Computed values

## Y(OH)2Br (P2_1/m, monoclinic)
r²SCAN results
maximum eigenvalue of the hole effective-mass tensor: 8.44 m_e
energy separation between the highest and second-highest valence bands at the VBM k-point: 0.15 eV
minimum energy separation to the next conduction band for states near the CBM: 0.70 eV
smallest energy separation to the next band among states near the valence band maximum: 0.08 eV
minimum in-plane me* (r2SCAN): 1.14 m_e
r2SCAN in-plane m*e,max/m*e,min: 1.7

## Ra2SrCl6 (P-6, hexagonal)
r2SCAN, of the electrons alone results
Δn: 0.011
refractive index: 1.751

## PrPaB4C4 (P4/m)
PBEsol, at 300 K with vibrations results
finite-temperature volume V at 300 K (DFT-PBEsol, vibrations included): 10.57 Å3/atom

## SrZrN2 (R-3m, rhombohedral)
r²SCAN results
electron density-of-states effective mass: 0.79 m_e
effective electron mass mn* in the direction of lowest mass: 0.28 m_e
effective electron mass mn* in the direction of largest mass: 0.30 m_e
splitting between the lowest and next conduction bands at the conduction band minimum: 4.46 eV
DOS effective mass md* for holes: 0.96 m_e
mh* along the lightest direction: 0.44 m_e